Computed values

Task: estimate the HSE06 result for Sn substituting for In in La3RhIn3Si2 in P31m (sublattice concentration 1/9) (remark: doubtful: it includes the strain energy of another functional's geometry).
Answer: energy of substitution 0.10 eV

Task: estimate the HSE06 result for Si substituting for Sb (site 3 of 3) in Ga4AlAs2Sb3 in Cm (sublattice concentration 1/9).
Answer: energy of substitution 1.23 eV

Q: What does HSE06 give for O substituting for S in chalcopyrite CuAlS2 in I-42d (1 in 16) (remark: doubtful: it includes the strain energy of another functional's geometry)?
A: The energy of substitution is -1.94 eV.

Q: What does PET-MAD-S 1.6+D3(BJ) (machine-learned potential) give for Sb substituting for Pb in LiGaPb2O6 in P-31m (sublattice concentration 1/6)?
A: The energy of substitution is -3.42 eV.

Task: estimate the PET-OMat-S+D3(BJ) (machine-learned potential) result for a substitutional Se atom (site 3 of 4) in I in C2 (sublattice concentration 1/24).
Answer: energy of substitution 0.80 eV

Q: What does r²SCAN+D3(BJ) give for Si substituting for Se in cinnabar-type HgSe (sublattice concentration 1/12)?
A: The energy of substitution is 2.44 eV.

Q: What does SG4 give for Sn substituting for Mo in A15 Mo3Ge in Pm-3n (1 in 24) (remark: doubtful: it includes the strain energy of another functional's geometry)?
A: The energy of substitution is 2.56 eV.

Task: estimate the HSE06 result for Na substituting for Cu in rhombohedral LaCuO3 (sublattice concentration 1/8) (remark: doubtful: the cell isn't fully relaxed).
Answer: energy of substitution -1.48 eV

Q: What does PET-OMat-S (machine-learned potential) give for Cu substituting for Zn in SrZn2P2 in P-3m1 (sublattice concentration 1/12)?
A: The energy of substitution is 0.64 eV.

Q: What does HSE06 give for Zr substituting for Ti in Ti3Ni4 in R-3 (1 in 12) (remark: doubtful: it includes the strain energy of another functional's geometry)?
A: The energy of substitution is -0.04 eV.

Task: estimate the r²SCAN result for Na substituting for Ta in CuAl2-type Ta2Ni in I4/mcm (sublattice concentration 1/16).
Answer: energy of substitution 3.55 eV

Q: What does HSE06 give for Fe substituting for Al (next to 1 Al and 4 Au) in Ba2Au2Al6Si3 in I4mm (sublattice concentration 1/12)?
A: The energy of substitution is 1.21 eV.

Task: estimate the HSE06 result for Ti substituting for Zr in ZrTa3Nb4 in P4/mmm (1 in 4) (remark: doubtful: it includes the strain energy of another functional's geometry).
Answer: energy of substitution -0.22 eV

Task: estimate the SevenNet-l3i5 (machine-learned potential) result for Au substituting for Pd in TaPd in P4/nmm (1 in 16).
Answer: energy of substitution 0.40 eV

Task: estimate the rMS-RPBEl result for As substituting for Si in RuNi3Si8 in Fmmm (sublattice concentration 1/16) (remark: doubtful: it includes the strain energy of another functional's geometry).
Answer: energy of substitution 0.63 eV

Task: estimate the PET-OMAD-S (machine-learned potential) result for Pd substituting for Ru in YRuSi in P4/nmm (sublattice concentration 1/8).
Answer: energy of substitution -0.19 eV

Task: estimate the PET-MAD-S 1.6 (machine-learned potential) result for Te substituting for S (next to 2 Hf and 1 Zr) in a sheet of HfZrS2Se2 (sublattice concentration 1/12).
Answer: energy of substitution 1.18 eV

Task: estimate the AM05 result for Cl substituting for Se (next to 3 Ba and 3 La) in BaLa2Se3 in P-3m1 (1 in 12) (remark: doubtful: it includes the strain energy of another functional's geometry).
Answer: energy of substitution 0.52 eV

Task: estimate the r²SCAN result for Fe substituting for In (next to 2 N and 2 P) in In3NP2 in I-4m2 (sublattice concentration 1/15).
Answer: energy of substitution 0.89 eV

Task: estimate the r²SCAN result for Mn substituting for Co in C15 YbCo2 (sublattice concentration 1/16) (remark: doubtful: it includes the strain energy of another functional's geometry).
Answer: energy of substitution 0.00 eV

Task: estimate the r²SCAN+SOC result for Ge substituting for P (next to 1 B) in InAlBP3 in P3m1 (1 in 27).
Answer: energy of substitution 2.34 eV

Q: What does SevenNet-l3i5 (machine-learned potential) give for Zr substituting for Nb in LiNbTe2 in P6_3/mmc (sublattice concentration 1/8)?
A: The energy of substitution is -1.22 eV.

Task: estimate the r²SCAN+D3(BJ) result for O substituting for N (next to 3 Nb and 3 V) in Nb3V2N5 in P-6m2 (1 in 20).
Answer: energy of substitution -1.48 eV

Q: What does HSE06 give for Cu substituting for Cd in Ag2CdSiS4 in Pmn2_1 (sublattice concentration 1/4) (remark: doubtful: it includes the strain energy of another functional's geometry)?
A: The energy of substitution is 1.85 eV.